First-principles data

PBEsol run on CuYTe2 [Cm, #8] finished: lattice constant a = 7.426 Å, lattice constant b = 4.293 Å, lattice constant c = 6.777 Å, density = 6.267 g/cm³, mean distance to the nearest neighbour = 2.673 Å, mean distance from Te to its nearest neighbour = 2.570 Å